First-principles data

Calculations on F/Si(111) with LDA yield a grafting energy of -0.843 eV per site and an ionisation potential of 6.67 eV.
Calculations on a 2:1 NC:P mixed monolayer on the carbon face of cubic (3C) SiC(111) strained by +3% with LDA yield a grafting energy of 0.392 eV per site, an ionisation potential of 9.98 eV and an electron affinity of 8.85 eV.
Calculations on the Ge(111) surface with 2/3 ML of Sb and 1/3 ML of As at a strain of +0.7% with DFT-PBEsol yield a grafting energy of -0.389 eV per site.
With DFT-PBEsol, we obtain for H/N co-terminated diamond (111) (66.7% H, 33.3% N, ε = −0.5%) a grafting energy of 0.185 eV per site.